Computed values

Q: What does DFT-PBEsol give for Mg₂ZnSb₂ [Ibam, #72]?
A: The energy of formation is -0.23 eV/atom.

Task: estimate the PET-MAD-S 1.6 (machine-learned potential) result for HfPd₂Cu [P4/mmm, #123] (remark: without LO-TO splitting).
Answer: top optical phonon 210 cm-1